DFT results

When InGaSbAs in R3m is calculated with PBE, the formation energy is -0.1 eV/atom. When intermetallic Co₃Fe in C2/m is calculated with LDA (remark: doubtful: it includes the strain energy of another functional's geometry), the formation energy is 0.1 eV/atom.